DFT results

At the r2SCAN+rVV10 level, CuNi4Se5 (C2/m) shows an atomic volume of 16.2 Å3/atom. According to DFT (r2SCAN), Na₂LiVO₄ (I4̄, no. 82) has a magnetic moment per atom of 0.00 μB/atom. According to DFT (r2SCAN), CaLaPtAuAs₂ (Pmma, no. 51) has a theoretical density of 8.84 g/cm³, a ΔE vs. competing phases of 22 meV per atom, an E_coh of 4.69 eV per atom and a density of states at the Fermi energy of 0.11 per eV per atom. According to r2SCAN+U, CsSrFe3O6 (Pca21) has an energy gain ΔE of the lowest spin order identified, collinear or noncollinear, vs. the candidate's own order of 0.0 meV per magnetic atom, a frozen-geometry noncollinear (NCL) energy gain of 0.0 meV per magnetic atom, an energy lowering from the most stable collinear to a non-collinear spin structure of 0.0 meV per magnetic atom, an E(lowest coplanar or collinear) − E(noncoplanar) of 0.0 meV per magnetic atom, an EFM − E_min (minimum over collinear and non-collinear orders) of 312 meV per magnetic atom and a net magnetization after relaxing the spin orientations of 0.00 T. According to hybrid DFT (HSE06), Ag₄WO₅ (I4̄, no. 82) has a magnetic moment per atom of 0.00 μB/atom. At the DFT (r2SCAN) level, MgWO₃ (P1̄, no. 2) shows a computed E_gap of 0.62 eV. According to DFT (r2SCAN), LiBe₂AlO₄ (R3̄m, no. 166) has an E_form of -2.94 eV per atom. According to DFT (r2SCAN), the (110) face of LiCuFe₃Se₄ (P4̄3m, no. 215) (remark: may be polar) has a surface energy γ of 0.41 J/m2. According to hybrid DFT (HSE06), Cs2BaTiSe5 (P21) has a computed minimum direct band gap of 1.27 eV and a computed Eg (with SOC) of 1.24 eV. At the DFT (r2SCAN) level, LiBa₃RuNb₄O₁₅ (P1̄, no. 2) shows a compression modulus of 111 GPa. At the DFT-PBEsol level, CoMo₃S₄ (P1̄, no. 2) shows a maximum local magnetic moment of 0.84 μ_B, a magnetization of 0.00 T, an abs((N_↑ − N_↓)/(N_↑ + N_↓)) at EF of 0.00 % and an energetic preference for ferromagnetism over the lowest-lying alternative ordering of -17 meV per magnetic atom. At the hybrid DFT (HSE06) level, Be₃(BO₃)(CO₃)(OH) (P2₁, no. 4) shows a computed E_gap of 7.08 eV. At the r2SCAN+rVV10 level, SiSe2 (P42/nmc) (no spin) shows a computed minimum direct band gap of 1.69 eV. According to DFT (r2SCAN), Rh₂VIn (Fm3̄m, no. 225) has an E_form of -0.41 eV per atom. At the r2SCAN+DMFT at 600 K with a fixed double counting level, WMn₂B₄ (Immm, no. 71) (double counting: fixed, bands: r2scan, kelvin: 600) shows a proportion of states on the magnetic ions at the poorer edge of the DMFT band gap, defined as 0 if the gap is absent or set by a broad band of 0.00 %. At the DFT (r2SCAN) level, YNbO4 (P2/c) (substrate: Si(001)) shows a misfit strain for the best simple lattice match to Si(001) of 2.5 % and a minimum coincidence cell area A_min on Si(001) (misfit ≤ 2%) of 148 Å². At the hybrid DFT (HSE06) level, Sc3WO6 (P-1) shows a computed minimum direct band gap of 2.34 eV, a theoretical density of 6.00 g/cm³ and a ΔE vs. competing phases of 171 meV per atom. According to DFT (r2SCAN), Hf₄CrGa₃N (P3̄1m, no. 162) has a rigidity modulus of 108 GPa and an E-modulus of 259 GPa. According to DFT (r2SCAN), MgTa₂O₄ (Pm, no. 6) (spin polarization neglected) has a theoretical density of 8.97 g/cm³ and an E_coh of 6.65 eV per atom. According to r2SCAN+U, CrSbO₄ (I4₁md, no. 109) has a magnetic moment per atom of 0.00 μB/atom. According to DFT (r2SCAN), Ba₃Gd₄O₉ (R32, no. 155) has an E_form of -3.36 eV per atom. At the G0W0@r2SCAN (with r2SCAN's spin-orbit coupling added) level, Tl₂MgSnTe₄ (C2/c, no. 15) shows a smallest direct bandgap in single-shot GW (G₀W₀) with spin–orbit effects of 0.85 eV and a lowest direct bandgap relative to the fundamental bandgap (one-shot GW with spin-orbit interaction) of 0.00 eV. At the DFT (r2SCAN) level, Cs₂AgAu (Fm3̄m, no. 225) shows an atomic volume of 41.1 Å3/atom. At the DFT (r2SCAN) level, YZrO2N (Ibca) shows a theoretical density of 5.37 g/cm³, a ΔE vs. competing phases of 79 meV per atom and an E_coh of 7.14 eV per atom.